CaLaLuO$_{2}$F$_{4}$ in No. 156 by r²SCAN => heat of formation -4.1 eV per atom
Ba$_{4}$RhPt$_{3}$Si$_{3}$Sb in No. 146 by r²SCAN => heat of formation -1.0 eV per atom
Ni$_{2}$Hf$_{3}$S$_{6}$ in No. 157 by r²SCAN => heat of formation -1.5 eV per atom
La$_{2}$Ru in No. 136 by r²SCAN => heat of formation -0.3 eV per atom
TlIn$_{5}$Hf$_{2}$(BO$_{3}$)$_{8}$ in No. 148 by r²SCAN => heat of formation -2.5 eV per atom
ordered Ba$_{0.875}$Ca$_{0.125}$O in No. 225 by r²SCAN => heat of formation -2.8 eV per atom
HfMnSi in No. 62 by SCAN => heat of formation -0.7 eV per atom
LiMgAlTeO6 in R3 by r²SCAN => heat of formation -2.2 eV per atom
GaCr$_{8}$Te$_{16}$ in No. 166 by r²SCAN+rVV10 => heat of formation -0.4 eV per atom
SrAcAlTiO$_{6}$ in No. 216 by r²SCAN => heat of formation -3.5 eV per atom
Hf$_{6}$OsTe$_{2}$ in No. 189 by r²SCAN => heat of formation -0.5 eV per atom
Al$_{4}$SnO$_{8}$ in No. 12 by r²SCAN => heat of formation -2.9 eV per atom
Rb$_{2}$CuAlAs$_{2}$ in No. 72 by r²SCAN+rVV10 => heat of formation -0.5 eV per atom
PtTi$_{16}$V$_{7}$O$_{40}$ in No. 2 by r²SCAN+U => heat of formation -3.0 eV per atom
In$_{4}$P$_{3}$N$_{9}$ in No. 4 by HSE => heat of formation -0.2 eV per atom
HgZn$_{6}$O$_{7}$ in No. 4 by HSE => heat of formation -1.3 eV per atom
In$_{5}$P$_{8}$S$_{5}$ in No. 5 by optB86b-vdW => heat of formation -0.3 eV per atom
Ti9S28 in P321 by r²SCAN+rVV10 => heat of formation -0.9 eV per atom
CsLaSi2Te2O12 in P-3 by r²SCAN+rVV10 => heat of formation -2.3 eV per atom
PbSn$_{3}$O$_{8}$ in No. 65 by r²SCAN => heat of formation -1.6 eV per atom
TaSi$_{2}$N$_{4}$ in No. 187 by r²SCAN+rVV10 => heat of formation -1.2 eV per atom
Pt$_{5}$Si$_{4}$ in No. 164 by r²SCAN => heat of formation -0.6 eV per atom
FeSc$_{2}$AlO$_{6}$ in No. 146 by HSE => heat of formation -3.0 eV per atom
La3SmNi4 in Pm by r²SCAN => heat of formation -0.3 eV per atom